According to r²SCAN+rVV10, a (310)-oriented surface of Ca₃AsBr₃ (space group Pm3̄m, #221) (CaAs (out of CaAsBr) termination above a half-occupied layer of Ca₂Br₂, CaAs (out of CaAsBr) and Ca₂Br₂, from the bulk band edges) has a CBM depth below vacuum of 2.75 eV.